crystal, symmetry, case, functional, remark, result
Mn₃Ni₃SbP₂, P-6, +1.2% biaxial strain in the (0001) plane, MACE-MPA-0 (machine-learned potential), -, energy difference ΔE with respect to the unstrained lattice 1.665 meV atom⁻¹; mean in-plane normal stress in the tension-positive convention 1.650 GPa
WS₂, P6₃/mmc, -1% biaxial strain in the (0001) plane, PBE+D3(BJ), -, energy difference ΔE with respect to the unstrained lattice 3.525 meV atom⁻¹; mean in-plane normal stress in the tension-positive convention -3.151 GPa
In4Te2SeS, -, "sheet, +0.75% uniaxial strain along a shortest lattice vector", MACE-MPA-0 (machine-learned potential), -, energy difference ΔE with respect to the unstrained lattice 0.247 meV atom⁻¹; uniaxial stress as force per unit width (positive for tension) 0.277 N/m
IrPt₂, Immm, +3% biaxial strain in the (001) plane, PET-OMAD-S (machine-learned potential), -, energy difference ΔE with respect to the unstrained lattice 39.15 meV atom⁻¹; mean in-plane normal stress in the tension-positive convention 14.11 GPa
InBSb₂, P-4m2, "+3% uniaxial strain along [001], other dimensions held", DFT-r2SCAN, -, energy difference ΔE with respect to the unstrained lattice 7.993 meV atom⁻¹; uniaxial normal stress (compression negative) 3.246 GPa
Sn₃Si₇, R3m, "-2.4% biaxial strain in the (0001) plane, other dimensions held", DFT (LDA), -, energy difference ΔE with respect to the unstrained lattice 16.72 meV atom⁻¹; mean in-plane normal stress in the tension-positive convention -4.978 GPa
TiNiSi, F-43m, -0.8% uniaxial strain along [111], DFT-PBEsol, -, energy difference ΔE with respect to the unstrained lattice 0.921 meV atom⁻¹; uniaxial normal stress (compression negative) -2.196 GPa
Hf₃SnSe₂S₆, -, "free-standing 2D crystal, +1.5% biaxial strain in its plane", DFT-PBEsol, -, energy difference ΔE with respect to the unstrained lattice 4.621 meV atom⁻¹; mean in-plane stress (σxx + σyy)/2 (negative in compression) 1.248 N/m
AuScSe₂, P3m1, +1.2% biaxial strain in the (11-20) plane, DFT-PBEsol, -, energy difference ΔE with respect to the unstrained lattice 0.643 meV atom⁻¹; mean in-plane normal stress in the tension-positive convention 0.424 GPa
K2Sn2O3, I213, -0.8% biaxial strain in the (111) plane, PET-MAD-S 1.6 (machine-learned potential), -, energy difference ΔE with respect to the unstrained lattice 0.481 meV atom⁻¹; mean in-plane normal stress in the tension-positive convention -0.485 GPa
Al, Fm-3m, +1% biaxial strain in the (001) plane, MACE-MPA-0 (machine-learned potential), -, energy difference ΔE with respect to the unstrained lattice 1.072 meV atom⁻¹; mean in-plane normal stress in the tension-positive convention 1.039 GPa
W₂GeSiO₈, Pmmm, +6.75% shear strain between [001] and [100], PET-MAD-S 1.6 (machine-learned potential), -, energy difference ΔE with respect to the unstrained lattice 22.22 meV atom⁻¹; τ_shear 10.38 GPa
Lu₂Si₂O₇, Fd-3m, -1% uniaxial strain along [110], DFT-r2SCAN, -, energy difference ΔE with respect to the unstrained lattice 1.358 meV atom⁻¹; uniaxial normal stress (compression negative) -3.690 GPa
SnGeSc₄Te₈, C222, +3% biaxial strain in the (001) plane, PET-OMAD-S (machine-learned potential), -, energy difference ΔE with respect to the unstrained lattice 13.27 meV atom⁻¹; mean in-plane normal stress in the tension-positive convention 2.295 GPa
Ta₂WCN₂, Amm2, "+2.4% biaxial strain in the (100) plane, other dimensions held", PET-MAD-S 1.6 (machine-learned potential), -, energy difference ΔE with respect to the unstrained lattice 25.04 meV atom⁻¹; mean in-plane normal stress in the tension-positive convention 15.29 GPa
Si2CGe, Pmn21, -1.5% biaxial strain in the (001) plane, DFT-PBE, doubtful, energy difference ΔE with respect to the unstrained lattice 4.721 meV atom⁻¹
Hf₂ZrS₆, R-3, +1% biaxial strain in the (0001) plane, SevenNet-0+D3(BJ) (machine-learned potential), -, energy difference ΔE with respect to the unstrained lattice 2.089 meV atom⁻¹; mean in-plane normal stress in the tension-positive convention 1.538 GPa
4H-SiC, -, -0.5% biaxial strain in the (0001) plane, DFT (LDA), -, energy difference ΔE with respect to the unstrained lattice 0.989 meV atom⁻¹; mean in-plane normal stress in the tension-positive convention -3.164 GPa
CuAlTe2, I-42d, -2.4% uniaxial strain along [110], DFT-PBEsol, -, energy difference ΔE with respect to the unstrained lattice 3.525 meV atom⁻¹; uniaxial normal stress (compression negative) -1.731 GPa
BaSrZr₂O₆, P4/mmm, "+3% biaxial strain in the (001) plane, other dimensions held", DFT-PBEsol, -, energy difference ΔE with respect to the unstrained lattice 29.16 meV atom⁻¹; mean in-plane normal stress in the tension-positive convention 10.35 GPa
B₆N₅P, R3, "-3.6% biaxial strain in the (0001) plane, other dimensions held", PET-OMat-S (machine-learned potential), -, energy difference ΔE with respect to the unstrained lattice 52.69 meV atom⁻¹; mean in-plane normal stress in the tension-positive convention -36.81 GPa
Fe₂Ni₂N, P4/mmm, "+2.4% biaxial strain in the (001) plane, other dimensions held", MACE-MPA-0 (machine-learned potential), -, energy difference ΔE with respect to the unstrained lattice 11.46 meV atom⁻¹; mean in-plane normal stress in the tension-positive convention 7.226 GPa
AlSb, F-43m, "+4.5% biaxial strain in the (111) plane, other dimensions held", RPBE, -, energy difference ΔE with respect to the unstrained lattice 40.66 meV atom⁻¹; mean in-plane normal stress in the tension-positive convention 4.219 GPa
WMo₃S₄Se₄, P3m1, +1.2% biaxial strain in the (0001) plane, PBE+D3(BJ), -, energy difference ΔE with respect to the unstrained lattice 3.912 meV atom⁻¹; mean in-plane normal stress in the tension-positive convention 2.924 GPa
Ti₂NbN₃, P-3m1, +2.4% biaxial strain in the (0001) plane, DFT-PBE, doubtful, energy difference ΔE with respect to the unstrained lattice 14.43 meV atom⁻¹
W₂N, P-31m, -1% biaxial strain in the (0001) plane, PET-OMat-S (machine-learned potential), -, energy difference ΔE with respect to the unstrained lattice 2.367 meV atom⁻¹; mean in-plane normal stress in the tension-positive convention -3.229 GPa
LiFe6Ga4, R-3m, -3% biaxial strain in the (0001) plane, MACE-MPA-0 (machine-learned potential), -, energy difference ΔE with respect to the unstrained lattice 23.07 meV atom⁻¹; mean in-plane normal stress in the tension-positive convention -10.11 GPa
In₂Te₃, Imm2, +2% uniaxial strain along [001], PBE+D3(BJ), -, energy difference ΔE with respect to the unstrained lattice 1.024 meV atom⁻¹; uniaxial normal stress (compression negative) 0.467 GPa
cubic SrTiO₃, -, -1% uniaxial strain along [001], optB88-vdW, -, energy difference ΔE with respect to the unstrained lattice 1.114 meV atom⁻¹; uniaxial normal stress (compression negative) -2.958 GPa
CSi9, Cm, -2.4% uniaxial strain along [001], Tersoff (force field), -, energy difference ΔE with respect to the unstrained lattice 6.352 meV atom⁻¹; uniaxial normal stress (compression negative) -4.817 GPa
WMoS₂Te₂, -, "free-standing 2D crystal, +2.4% biaxial strain in its plane", Stillinger-Weber (force field), -, energy difference ΔE with respect to the unstrained lattice 12.37 meV atom⁻¹; mean in-plane stress (σxx + σyy)/2 (negative in compression) 2.399 N/m
vacancy-ordered double perovskite Cs₂TeCl₆, -, -0.5% uniaxial strain along [110], DFT (LDA), -, energy difference ΔE with respect to the unstrained lattice 0.063 meV atom⁻¹; uniaxial normal stress (compression negative) -0.143 GPa